Within r2SCAN+rVV10, a single B adatom on monolayer 1T-HfS2 (remark: may depend on the cell and k-mesh) is found to have a closest S separation at the energetically most favourable adsorption site of 1.91 Å, an adatom z coordinate at its ground-state site, with the clean surface's topmost atom at z = 0 of -0.12 Å, a net Bader charge at the lowest-energy adsorption site of 0.86 e and a Hirshfeld spin moment (absolute value) of the adsorbed atom at its global-minimum adsorption site of 0.00 μ_B.